When the reaction Ru(cymene)(chd)* → Ru(chd)* + cymene* on Ru(10-15) precovered with 5.9 NH per nm² (1.69 nm² cell, chd: 1,3-cyclohexadiene, cymene: p-cymene) is calculated with harmonic transition-state theory on r2SCAN+rVV10//rev-vdW-DF2 (remark: the same calculation in rev-vdW-DF2 missed its lab check on clean surfaces' barriers; the barrier may be far too high, as the path may not begin at the reactant's lowest pose; the layer rearranges into a higher form than its reference, and a lower one may exist; the search may have missed a lower arrangement of the layer; may be too fast, as any rise to the separated fragments isn't counted), the log10 of the probability of reaction per impinging gas molecule at 300 °C, provided the layer does not block it is 0.0.